First-principles data

According to r²SCAN, oxygen replacing nitrogen neighboring oxygen replacing nitrogen (ON–ON) in h-boron nitride (space group P63/mmc, hexagonal) (at the measured lattice, charge 0, C1 symmetry, atom: the defect's O with the shorter distance to its nearest B, with 2 B as neighbours) has a bond angle θ(B-O-B) of 113 deg.